First-principles data

We ran PET-OMAD-S (machine-learned potential) on Ba<sub>5</sub>SeS<sub>3</sub>Te (#8) and found that its bulk elastic modulus is 40 GPa.

We ran TM on an As dopant on a P site (AsP) (next to 4 Nb, 4 P and 1 Ta) in TaNbSi<sub>2</sub>P<sub>2</sub> (#99) (1 in 16) and found that its average DOS within approximately ±0.4 eV of the Fermi level is 0.237 states/eV per atom.

When a neutral C vacancy in CaC6 (P63/mmc) (42-atom cell) is calculated with LDA, the average DOS within approximately ±0.4 eV of the Fermi level is 0.215 states/eV per atom.

When Mn<sub>2</sub>Fe<sub>3</sub> (#12) is calculated with GGA-PBEsol, the V/N is 10.7 Å³ per atom.

When a neutral In vacancy (VIn) (site 1 of 2) in Sc<sub>3</sub>In<sub>3</sub>Ga<sub>2</sub>N<sub>8</sub> (#12) (48-atom cell, from the pure elements) is calculated with r2SCAN+rVV10 (remark: doubtful: it includes the strain energy of another functional's geometry), the formation energy E<sub>f</sub> is 4.79 eV.

We ran LDA on ullmannite-type IrSbSe and found that its optical transition energy (median) is 3.281 eV.

We ran DD-RSH-CAM on a neutral N vacancy (VN) (site 5 of 5) in GaAl<sub>4</sub>N<sub>5</sub> (#8) (50-atom cell) and found that its computed largest energy gap near the Fermi level is 3.018 eV, its computed energy separation between the highest filled and lowest empty states is 1.148 eV, its M<sub>tot</sub> per cell is 1 μB and its largest single-site spin moment (m<sub>max</sub>) is 0.052 μB.

When the (11-20) surface of Cu3Sn (P63/mmc) (8.2 Å film) is calculated with r²SCAN, the average nearest-neighbor distance is 2.511 Å, the extent of the slab's atomic coordinates along the surface normal is 7.422 Å and the shortest interatomic contact is 2.423 Å.

We ran BLYP+D3(BJ) on CaZnSbH(11-20) surface (#160) (6.4 Å film) and found that its computed band gap is 1.22 eV.

We ran BEEF-vdW on a sheet of H4NI (P4/nmm) (1 layer) and found that its computed lowest direct band-gap energy E<sub>dir</sub> is 4.011 eV.

When ScVFe<sub>2</sub>(110) surface (#123) (4.1 Å film) is calculated with GGA-PBEsol (remark: doubtful), the surface energy γ is 2.10 J/m^2.

When a neutral S vacancy (VS) (site 2 of 4) in Cd<sub>4</sub>HgS<sub>4</sub>Se (#8) (30-atom cell, from the pure elements) is calculated with MACE-MPA-0 (machine-learned potential), the formation energy E<sub>f</sub> is 2.65 eV.

We ran GGA-PBEsol on Pt<sub>4</sub>Zn<sub>3</sub>Ga (#139) and found that its lowest optical-branch frequency at the BZ center (negative for an imaginary mode) is 66.42 cm⁻¹.

We ran QSGW on Na<sub>2</sub>PdZnO<sub>4</sub> (#10) and found that its computed band gap is 2.97 eV.

When a neutral P vacancy (VP) in ScPt<sub>5</sub>P (#123) (28-atom cell) is calculated with HSE, the average DOS within approximately ±0.4 eV of the Fermi level is 0.344 states/eV per atom.

When BaAg<sub>2</sub>SnS<sub>2</sub>Se<sub>2</sub> (#5) is calculated with GGA-PBEsol, the lowest optical-branch frequency at the BZ center (negative for an imaginary mode) is 34.67 cm⁻¹.